Computed values

When an N atom (in C8H26N4Sn; bonded to H, 2 C and Sn; donating an H bond to O) of reacted Sn(NMe2)4 (turned into C8H26N4Sn (with H2 from the slab, on O)) on silanol-terminated α-quartz SiO2(0001) slab (geminal SiOH: 9.7 nm⁻²) (coverage 0.70 per nm²) is calculated with r2SCAN ΔSCF on r2SCAN+rVV10 geometries (remark: not checked against measurements; other products may be lower), the N 1s CLS w.r.t. N coordinated to 2 C and 1 Sn in a free Sn(NMe2)4 molecule is 2.08 eV, the initial-state component of the N 1s chemical shift with respect to N with one Sn and 2 C neighbours in tetrakis(dimethylamido)tin(IV) vapour is 2.55 eV and the final-state (screening) part of the N 1s shift (relative to N bonded to 2 C and Sn in gaseous Sn(NMe2)4) is -0.47 eV. When Ru in an interstitial position in wurtzite gallium mononitride [P6_3mc] (charge +2, atom: N with 4 Ga at 1.98 to 2.06 Å and 1 Ru at 2.25 Å, 2.2 Å from the defect) is calculated with r2SCAN ΔSCF (remark: such values missed their lab check), the ΔE_B(N 1s) relative to the perfect crystal is 1.14 eV, the N 1s initial-state CLS vs. defect-free bulk is 1.41 eV and the final-state term of the N 1s CLS (referenced to the defect-free bulk) is -0.27 eV. When an N atom (bonded to 2 H and C, and to Hf of the surface; donating 2 H bonds to F) of intact adsorbed aniline on monoclinic HfO2(-111) fluorinated to 18.3 F atoms/nm² (coverage 0.76 per nm²) is calculated with r2SCAN ΔSCF on r2SCAN+rVV10 geometries (remark: not checked against measurements; the surface is metastable, as it has a lower form; a bond of the surface opens), the N 1s XPS chemical shift vs. N bonded to 2 H and C in gas-phase aniline (C6H5NH2) is 1.56 eV, the initial-state part of the N 1s shift (relative to N bonded to 2 H and C in gaseous aniline) is 3.00 eV and the final-state (screening) part of the N 1s shift (relative to N bonded to 2 H and C in gaseous aniline) is -1.44 eV. When Bi on Si's site in Si2N2O [Cmc21] (charge +1, atom: N with 2 Si at 1.73 Å and 1 Bi at 2.03 Å, 2.0 Å from the defect) is calculated with r2SCAN ΔSCF (remark: such values missed their lab check), the ΔE_B(N 1s) relative to the perfect crystal is 0.84 eV, the N 1s initial-state CLS vs. defect-free bulk is 1.62 eV and the final-state term of the N 1s CLS (referenced to the defect-free bulk) is -0.78 eV. When an N atom (in H3N2; bonded to H and N, and to 2 Ru of the surface) of the adsorbed product of the step N2H4 → NHNH2* + H* (N2H4 dissociates at a bond to H) on Ru(0001), with a quarter layer of O in hcp hollows (2×2) (coverage 0.99 per nm²) is calculated with PBEsol ΔSCF on r2SCAN+rVV10 geometries (remark: not checked against measurements; the product may have lower forms), the N 1s binding energy shift with respect to N bound to 2 H and another N in gaseous N2H4 (adsorbate-free surface's work function added) is -1.18 eV. When an N atom (in C8H23N4Zr; bonded to 2 C and Zr, and to W of the surface; one of 2 alike) of reacted Zr(NMe2)4 (split into C8H23N4Zr (on W) and H (on W)) on uncovered (110) face of tungsten (coverage 0.88 per nm²) is calculated with PBEsol ΔSCF on r2SCAN+rVV10 geometries (remark: not checked against measurements; other products may be lower), the ΔBE(N 1s) vs. N bonded to 2 C and Zr in Zr(NMe2)4(g), after adding the work function Φ of the adsorbate-free surface is 0.71 eV. When an N atom (bonded to 3 Si at 1.78 to 1.84 Å; 2.4 Å from the defect's centre; 2.5 Å into the amorphous Si3N4 from the interface) at an N vacancy (charge -1; 3.3 Å into the amorphous Si3N4 from the interface) in a stack of Si(001)–Si3N4 interface is calculated with r2SCAN ΔSCF on HSE06 geometries (remark: atoms' shifts narrowly missed their lab check; one small model of the interface), the defect-induced shift in the N 1s binding energy of the same atom is -1.85 eV. When Ge on Si's site in beta-Si3N4 [P63/m] (charge -2, atom: N with 2 Si at 1.69 Å and 1 Ge at 2.01 Å, 1.8 Å from the defect) is calculated with r2SCAN ΔSCF (remark: such values missed their lab check), the N 1s XPS chemical shift vs. the equivalent site in the defect-free crystal is -2.12 eV, the N 1s BE shift referenced to the mean over N sites in the pristine host is -2.02 eV, the initial-state contribution to the N 1s core-level shift relative to the same site in the perfect crystal is -1.77 eV and the final-state relaxation contribution to the N 1s BE shift from the perfect-lattice value at the same site is -0.35 eV. When a Mg-on-Al substitution in w-aluminium nitride (charge -1, atom: N with 3 Al at 1.84 to 1.85 Å and 1 Mg at 2.02 Å, 2.0 Å from the defect) is calculated with r2SCAN ΔSCF (remark: such values missed their lab check), the ΔE_B(N 1s) relative to the perfect crystal is -1.19 eV, the N 1s initial-state CLS vs. defect-free bulk is -1.20 eV and the final-state term of the N 1s CLS (referenced to the defect-free bulk) is 0.01 eV. When an N atom (bonded to 2 H and C, and to Ru of the surface) of intact adsorbed MeNH2 on RuAl(110) (clean surface) (coverage 1.00 per nm²) is calculated with r2SCAN ΔSCF on r2SCAN+rVV10 geometries (remark: not checked against measurements), the core-level N 1s binding-energy shift (relative to N bonded to 2 H and C in gaseous MeNH2, after adding the adsorbate-free surface's work function) is -0.27 eV, the initial-state part of the N 1s shift (relative to N bonded to 2 H and C in gaseous MeNH2, after adding the adsorbate-free surface's work function) is 2.79 eV and the final-state (screening) part of the N 1s shift (relative to N bonded to 2 H and C in gaseous MeNH2, after adding the adsorbate-free surface's work function) is -3.06 eV. We ran r2SCAN ΔSCF on r2SCAN+rVV10 geometries on an N atom (bonded to 2 C and Si) of intact adsorbed SiH3(NiPr2) on Si(100)-p(2×2) (clean, buckled dimers) (coverage 0.85 per nm²) (remark: not checked against measurements; at best metastable, as a reacted form is lower) and found that its N 1s core-electron binding energy shift (ΔCEBE) relative to N attached to 2 C and Si in an isolated SiH3(NiPr2) molecule is 0.10 eV, its initial-state part of the N 1s shift (relative to N bonded to 2 C and Si in gaseous SiH3(NiPr2)) is 1.82 eV and its final-state (screening) part of the N 1s shift (relative to N bonded to 2 C and Si in gaseous SiH3(NiPr2)) is -1.72 eV. We ran PBEsol ΔSCF on HSE06 geometries on an N atom (bonded to 2 Si at 1.61 to 1.64 Å with an angle of 116°; 4.1 Å into the amorphous Si3N4 from the interface) in a stack of a-Al2O3/a-Si3N4 stack (remark: atoms' shifts narrowly missed their lab check; one small model of the interface) and found that its N 1s binding energy shift relative to the average inside the amorphous Si3N4 is -1.97 eV, its N 1s binding energy shift without final-state screening, measured from the average line inside the amorphous Si3N4 is -1.72 eV and its electronic relaxation contribution to the N 1s BE shift from the average over interior nitrogen atoms of the amorphous Si3N4 is -0.25 eV.